Q: What does r²SCAN+SOC give for the (110) surface of HfTa3Si2 (space group Fmm2) (4.4 Å film)?
A: The N(E) within ~0.2 eV of EF is 0.708 states/eV per atom.

Q: What does PET-OMat-S+D3(BJ) (machine-learned potential) give for Ge on the Zn site in zincblende zinc selenide (on 1 of 16 sublattice sites)?
A: The energy of substitution is 1.80 eV.